When B20 MnSi (pressure: 15 GPa) is calculated with r2SCAN, the net magnetic moment μ is 0.5 μB/atom. Measurements on MnSi (P213) at ambient pressure find a saturation moment per atom of 0.2 μB (magnetization measurement).